Q: What does r2SCAN+rVV10 give for a surface Ti atom (bonded to 5 N, and to F of the adsorbate; 0.1 Å below the adsorbate-free surface's top heavy atom; one of 2 alike) beside reacted octafluorocyclobutane (split into C4F6 (on Ti) and 2 × F (on Ti)) on clean (100) surface of TiN (surface coverage 0.86 nm⁻²) (remark: other products may be lower)?
A: The smallest bonded Ti–N distance is 2.01 angstrom, the Ti-N bond length (max) is 2.12 angstrom and the d(Ti–F_ads) is 2.40 angstrom.